Simulation summary

We ran DFT-HSE06 on Ag at the Zr position in monoclinic ZrO₂ (P2₁/c) (charge -2, spin 1/2, about C1 symmetry, nucleus: Ag with 4 O at 2.07 to 2.21 Å, part of the defect and with the most spin) (remark: transition-metal guests' couplings missed their lab check; the orbital term is left out, and may be large) and found that its isotropic ¹⁰⁷Ag hyperfine coupling a is 123 MHz and its axial ¹⁰⁷Ag hyperfine coupling b (A∥ = a + 2b) is 35.4 MHz. When Ag on In's site in bixbyite In2O3 (Ia-3) (charge -1, spin 1/2, on the In site with 6 O at a mean 2.19 Å, about C2 symmetry, nucleus: Ag with 6 O at 2.12 to 2.52 Å, part of the defect and with the most spin) is calculated with PBEsol on HSE06 geometries (remark: transition-metal guests' couplings missed their lab check; the orbital term is left out, and may be large), the isotropic ¹⁰⁷Ag hyperfine coupling a is 65.8 MHz and the axial ¹⁰⁷Ag hyperfine coupling b (A∥ = a + 2b) is 29.3 MHz.